At the r²SCAN+SOC level, YLu₃Sb₂Se₂ in Cm, no. 8 shows a mean density of states in a window of roughly ±0.2 eV centred on EF of 0.379 states/eV per atom.